First-principles data

HSE06 run on Ti vacancy in a stack of monoclinic HfO2(010) between TiN(001) electrodes with 7.5 more O per nm², at interface 1, in the electrode monolayer next to the oxide, with 5 N–defect and 1 O–defect bonds, 9.4×10¹³ cm⁻² (remark: one site in one model; includes another atom's leaving its site; includes a wider rearrangement of the stack; far spins add noise; a hybrid's energy for a metal is a doubtful reference; not checked against measurements) finished: formation energy at the electrode Fermi energy with respect to hexagonal close-packed Ti = 4.07 eV
HSE06 run on Hf on Mo's site in a stack of monoclinic HfO2(010) between Mo(110) electrodes with 5.6 more O per nm², at interface 1, in the electrode monolayer next to the oxide, with 9 Mo–defect and 2 O–defect bonds, 9.4×10¹³ cm⁻² (remark: one site in one model; a hybrid's energy for a metal is a doubtful reference; not checked against measurements) finished: formation energy at the electrode's Fermi level (against hcp Hf and bcc Mo) = -1.95 eV
r2SCAN run on interstitial N in an amorphous HfO2/amorphous SiO2 stack between TiN(001) electrodes with 1.7 extra O per nm², in the electrode's outer plane at interface 2 (with the amorphous SiO2), 8.6×10¹³ per cm² (remark: one site in one model; not checked against measurements) finished: formation energy at the metal gate Fermi level, chemical potential from N2 molecules = 1.36 eV
LAK run on fluorine interstitial in an amorphous HfO2 capacitor stack with Ru(0001) electrodes, site 7.4 Å from the electrode's outer plane (interface 1, in a-HfO2), 10.5×10¹³ /cm² (remark: one site in one model; includes another atom's leaving its site; includes a wider rearrangement of the stack; far spins add noise; only one void was searched; not checked against measurements) finished: formation energy at the metal gate Fermi level, chemical potential from F2 molecules = -4.65 eV
LAK run on O vacancy in a sandwich of monoclinic HfO2(001) between Ti3AlC(001) electrodes, 6.7 angstrom from the electrode's outer atomic plane at interface no. 2, inside monoclinic HfO2, bonding partners 4 Hf, 7.5×10¹³ per square centimetre (remark: one site in one model; far spins add noise; not checked against measurements) finished: formation energy at the metal gate Fermi level, chemical potential from O2 molecules = 6.64 eV, oxygen scavenging energy of this site, with the O ending as an interstitial in the electrode interior (negative = favorable) = 2.80 eV, scavenging energy for moving this site's O into an existing C vacancy in the electrode (negative = favourable) = 1.48 eV, energy cost of taking O from this site to the nearer interface (negative = energy gain) = 1.41 eV